Calculated properties

Within r2SCAN meta-GGA, NiRh4Zn2Ge [P4/mmm] is found to have a number of electrons in occupied 3d states per Ni atom of 8.6, a Ni 3d-band center vs. E_F (occupied states) of -2.50 eV, a number of electrons in occupied 4d states per Rh atom of 8.6, a Rh 4d-band center vs. E_F (occupied states) of -2.70 eV, a number of electrons in occupied 3d states per Zn atom of 10 and a Zn 3d-band center vs. E_F (occupied states) of -7.29 eV.
Lu2Co2O7 [I4_1/a] was studied in r2SCAN+U, where its number of electrons in occupied 2p states per O atom equals 4.9 and its occupied O 2p band center relative to the valence band maximum equals -2.73 eV.
Within r2SCAN meta-GGA, PbTh(AsO4)2 [C2/m] is found to have a number of electrons in occupied 2p states per O atom of 4.9 and an occupied O 2p band center relative to the valence band maximum of -2.27 eV.
Within r2SCAN+rVV10, C30H30N4O8 [P-1] is found to have a number of electrons in occupied 2p states per N atom of 3.1 and an occupied N 2p band center relative to the valence band maximum of -5.22 eV.
Within r2SCAN meta-GGA, Sc2AgSi3 [Fmmm] is found to have a number of electrons in occupied 3d states per Sc atom of 2.0, a Sc 3d-band center vs. E_F (occupied states) of -2.18 eV, a number of electrons in occupied 4d states per Ag atom of 9.7, an Ag 4d-band center vs. E_F (occupied states) of -6.54 eV, a number of electrons in occupied 3p states per Si atom of 3.2 and a Si 3p-band center vs. E_F (occupied states) of -4.12 eV.
Within r2SCAN+U, Bi12NiO20 [C2] is found to have a number of electrons in occupied 2p states per O atom of 5.0 and an occupied O 2p band center relative to the valence band maximum of -2.55 eV.
MgPd6Te [P4/mmm] was studied in r2SCAN meta-GGA, where its number of electrons in occupied 4d states per Pd atom equals 9.4, its Pd 4d-band center vs. E_F (occupied states) equals -2.67 eV, its number of electrons in occupied 5s states per Te atom equals 1.8, its Te 5s-band center vs. E_F (occupied states) equals -12.44 eV, its number of electrons in occupied 5p states per Te atom equals 3.7 and its Te 5p-band center vs. E_F (occupied states) equals -5.60 eV.
Sr2PbSnO6 [P2_1/c] was studied in r2SCAN meta-GGA, where its number of electrons in occupied 6s states per Pb atom equals 0.9, its occupied Pb 6s band center relative to the valence band maximum equals -6.93 eV, its number of electrons in occupied 6p states per Pb atom equals 0.9, its occupied Pb 6p band center relative to the valence band maximum equals -3.12 eV, its number of electrons in occupied 5s states per Sn atom equals 0.6 and its occupied Sn 5s band center relative to the valence band maximum equals -6.02 eV.
Pa2H5 [Ibam] was studied in r2SCAN meta-GGA, where its number of electrons in occupied 6d states per Pa atom equals 2.8, its Pa 6d-band center vs. E_F (occupied states) equals -3.78 eV, its number of electrons in occupied 5f states per Pa atom equals 1.7, its Pa 5f-band center vs. E_F (occupied states) equals -1.35 eV, its number of electrons in occupied 1s states per H atom equals 0.9 and its H 1s-band center vs. E_F (occupied states) equals -5.36 eV.
Na3P3O9·6H2O [P-1] was studied in r2SCAN+rVV10, where its number of electrons in occupied 1s states per H atom equals 0.4, its occupied H 1s band center relative to the valence band maximum equals -5.98 eV, its number of electrons in occupied 3p states per P atom equals 1.2, its occupied P 3p band center relative to the valence band maximum equals -5.36 eV, its number of electrons in occupied 2p states per O atom equals 5.0 and its occupied O 2p band center relative to the valence band maximum equals -2.70 eV.
Within r2SCAN meta-GGA, Na3CeSb2S6 [C2/m] is found to have a number of electrons in occupied 5d states per Ce atom of 1.8, a number of electrons in occupied 4f states per Ce atom of 1.2, an occupied Ce 4f band center relative to the valence band maximum of -0.29 eV, a number of electrons in occupied 5s states per Sb atom of 1.9, an occupied Sb 5s band center relative to the valence band maximum of -8.81 eV and a number of electrons in occupied 5p states per Sb atom of 2.2.
Within r2SCAN+rVV10, Eu5In2Sb6 [Pbam] is found to have a number of electrons in occupied 5d states per Eu atom of 1.5, a number of electrons in occupied 4f states per Eu atom of 6.9, a Eu 4f-band center vs. E_F (occupied states) of -0.36 eV, a number of electrons in occupied 5s states per In atom of 1.1, an In 5s-band center vs. E_F (occupied states) of -6.60 eV and a number of electrons in occupied 5p states per In atom of 1.9.